Calculated properties

## Mn3CoB4 (Imm2)
r2SCAN results
net spin moment: 0.92 μB per atom

## ZnBe31O32 (P-43m)
r2SCAN results
net spin moment: 0.00 μB per atom

## LiLaSn3Te5 (R3m)
r2SCAN results
net spin moment: 0.00 μB per atom

## TaON (Pca2_1)
rev-vdW-DF2 results
net spin moment: 0.00 μB per atom

## BiO2F (P4/mmm)
r2SCAN results
remark: the magnetic order is undecided
net spin moment: 0.06 μB per atom

## Ba4NiP2 (I-42d)
r2SCAN results
net spin moment: 0.00 μB per atom

## Zn3AlPS3 (Amm2)
r2SCAN results
net spin moment: 0.00 μB per atom

## Al3Si9O3N13 (Pm)
r2SCAN results
net spin moment: 0.00 μB per atom